Simulation summary

Crystal; Theory; Length of the Se-N bond to the dissociating ligand before dissociation [Å]; Total Mayer-Wiberg bond order to the leaving ligand; Relaxed force constant of the bond that breaks [N/m]; QTAIM charge of the leaving ligand in the reactant [e]; non-ZPE-corrected dissociation energy to fragments in their unrelaxed geometries [kJ/mol]
gas-phase reaction SeH(NEt2) → SeH + NEt2; PBE0-D3(BJ); 1.846; 0.96; 277; -0.31; 224
gas-phase reaction SeMe(NHMe) → SeMe + NHMe; PBE0-D3(BJ); 1.833; 0.97; 290; -0.34; 245
the gas-phase reaction Se(NHMe)2 → Se(NHMe) + NHMe; PBE0-D3(BJ); 1.832; 0.95; 270; -0.37; 228
gas-phase reaction SeCl(NEt2) → SeCl + NEt2; PBE0-D3(BJ); 1.781; 1.09; 332; -0.27; 262